| crystal | space group | case | theory | N(E) within ~0.2 eV of E_F [states/eV per atom] |
|---|---|---|---|---|
| Rh3Cu7 | C2/m | (110) surface, 14.1 Å film | HSE | 0.461 |
| Ti2Pd2Ag | P4/mbm, no. 127 | (100) slab, 14.8 Å film | HSE | 0.613 |
| La4Ga2Al | R-3m, no. 166 | (10-11) slab, 13.3 Å film | WC | 0.916 |
| Y2Pd6B | R-3m, no. 166 | (0001) slab, 4.6 Å film | HSE | 0.264 |